First-principles data

Q: What does ωB97X-D3(BJ) give for gaseous Sc(SiMe3)Cl2⁺ (doublet, rearranged, cation of: dichloro(trimethylsilyl)scandium)?
A: The ZPE is 3.101 eV.